Computed values

- AlCr2B2 MAB phase, (1 1 0) surface, Cr termination above B: r²SCAN outward relaxation of surface Cr atoms relative to the slab center -0.02 Å
- IrTi (space group Pm-3m), (1 1 0) surface, IrTi termination above IrTi: r²SCAN outward relaxation of surface Ti atoms relative to the slab center 0.10 Å, outward relaxation of surface Ir atoms relative to the slab center -0.20 Å